| compound | system | functional | remark | Arrhenius activation energy for molecular desorption (250 °C) [eV] | log10 of the pre-exponential for desorption of the adsorbed molecule without reaction, in s⁻¹, at 250 °C | log10 of the molecular desorption rate constant in s⁻¹ at 150 °C | log10 of the molecular desorption rate constant in s⁻¹ at 250 °C | log10 of the molecular desorption rate constant in s⁻¹ at 350 °C |
|---|---|---|---|---|---|---|---|---|
| amorphous SiO₂ with 4.1×10¹⁴ OH/cm² | dimethylbis(methylcyclopentadienyl)hafnium adsorbed on a full inhibitor layer of (dimethylamino)trimethylsilane (bound by SiMe3(NMe2) + H* → SiC3H9* + C2H7N; 2.8 per nm²), less one molecule per cell,, 1.45 nm² cell | transition-state theory on r2SCAN+rVV10 | not checked against measurements; one patch of a glass that a learned potential made; the slab has a lower form; with estimated vibrations | 0.72 | 18.4 | 9.8 | 11.4 | 12.5 |